First-principles data

Task: estimate the DFT (r2SCAN) result for La2AgSn3 [Cm].
Answer: electron-phonon coupling constant λ 0.459 and electrons' mean free path at 300 K 4.087 nm

Task: estimate the DFT (PBEsol) result for NbVMo2 [F-43m] (remark: doubtful: two programs disagree under PBEsol).
Answer: electron-phonon coupling constant λ 0.297

Q: What does DFT (PBEsol) give for Ti2GeSi3 [C2]?
A: The electron-phonon coupling constant λ is 0.280 and the electrons' mean free path at 300 K is 11.78 nm.

Task: estimate the DFT (PBEsol) result for Pt4AuCuSn2 [Amm2] (keeping the Ni4AuCuSn2 lattice).
Answer: electron-phonon coupling constant λ 0.285 and electrons' mean free path at 300 K 12.86 nm

Task: estimate the DFT (r2SCAN) result for W6PtAl [Pm-3].
Answer: electron-phonon coupling constant λ 0.285 and electrons' mean free path at 300 K 7.062 nm

Task: estimate the DFT (PBEsol) result for IrRu2 [Immm].
Answer: electron-phonon coupling constant λ 0.568 and electrons' mean free path at 300 K 6.160 nm

Task: estimate the DFT (PBEsol) result for TiCu2Ga [Fm-3m] (keeping the TiCu2Al lattice).
Answer: electron-phonon coupling constant λ 0.331 and electrons' mean free path at 300 K 5.901 nm

Q: What does DFT (PBEsol) give for Zr3HfCN3 [Amm2] (on the lattice of Zr3NbCN3)?
A: The electron-phonon coupling constant λ is 0.496 and the electrons' mean free path at 300 K is 8.223 nm.

Q: What does DFT (PBEsol) give for body-centered cubic Li?
A: The electron-phonon coupling constant λ is 0.465 and the electrons' mean free path at 300 K is 11.27 nm.
Measurements on Li (phase not stated) find an electron–phonon coupling constant of 0.41 (empirical, from tunnelling, Tc and specific heat).

Q: What does DFT (r2SCAN) give for Zr3Ga [Pm-3n]?
A: The electron-phonon coupling constant λ is 0.667 and the electrons' mean free path at 300 K is 2.776 nm.

Task: estimate the DFT (PBEsol) result for Mg2NbAg3 [P4/mmm] (keeping the Mg2NbPd3 lattice) (remark: doubtful).
Answer: electron-phonon coupling constant λ 0.315

Q: What does DFT (r2SCAN) give for LaPtGa2Al [Imm2]?
A: The electron-phonon coupling constant λ is 0.521 and the electrons' mean free path at 300 K is 6.318 nm.

Q: What does DFT (r2SCAN) give for PdAg7 [Fm-3m]?
A: The electron-phonon coupling constant λ is 0.090 and the electrons' mean free path at 300 K is 66.18 nm.

Task: estimate the DFT (r2SCAN) result for ZrRuRhZn [Pmmm].
Answer: electron-phonon coupling constant λ 0.369 and electrons' mean free path at 300 K 8.648 nm

Task: estimate the DFT (r2SCAN) result for PdAuAgIn [Pmmm] (on the lattice of PdAuCuIn).
Answer: electron-phonon coupling constant λ 0.274 and electrons' mean free path at 300 K 17.05 nm

Q: What does DFT (r2SCAN) give for HfNbNi [Ima2] (keeping the TaNbNi lattice)?
A: The electron-phonon coupling constant λ is 0.606 and the electrons' mean free path at 300 K is 2.581 nm.